Computed values

strontium stannate (010) [Pnma]/barium magnesium tungstate (100) [Fm-3m]
functional: r2SCAN+rVV10 with HSE06 band edges
ΔEv (film relative to the substrate): 0.228 eV
ΔEc (film relative to the substrate): -0.487 eV

titanium dioxide (112) [I41/amd]/gallium phosphide (110) [F-43m], lattice match 2
functional: r2SCAN+rVV10 with HSE06 band edges
ΔEv (film relative to the substrate): -3.01 eV
ΔEc (film relative to the substrate): -1.63 eV